Compound & Symmetry & Functional & Heat of formation [eV per atom] \\
\hline
KCdIrH6 & F-43m & revTPSS & -0.03 \\